tantalum telluride (Ta₃Te₄) [No. 176] by r2SCAN, from the Fermi surface → mean plasma energy ħω_p 1.95 eV
Mn₂GeAs₃ [No. 44] by r²SCAN → total magnetic moment per atom 0.00 μ_B/atom
actinium telluride (AcTe₃) [No. 63], wavelength: 633, thickness: 10 by r2SCAN+rVV10 → average C_abs/V of a small sphere in water (λ = 400–700 nm) 33.0 μm² per μm³, average C_abs/V of a small sphere in water (λ = 700–1350 nm) 1.8 μm² per μm³, imaginary part of the interband dielectric function averaged over 800–2500 nm 10.4
lanthanum bismuth telluride (La₃Bi₂Te) [No. 71] by r²SCAN → formation energy -1.51 eV atom⁻¹
Cd₂Te₃O₈ [No. 15], temperature: 900, bands: hse06, carriers: electrons, doping: 19 by strained cells' stresses (r2SCAN) → P-wave modulus M as provided to AMSET 61 GPa
indium tin oxide (In₈SnO₈) [No. 225], (2 1 0) surface plane by r²SCAN → vacuum work function 4.45 eV
MgSnAsP [I212121], (010) surface by r2SCAN+rVV10 → surface energy σ 0.91 J/m^2
cesium hafnium selenide (Cs₄HfSe₄) [No. 218] by r2SCAN+rVV10 → bulk elastic modulus 18 GPa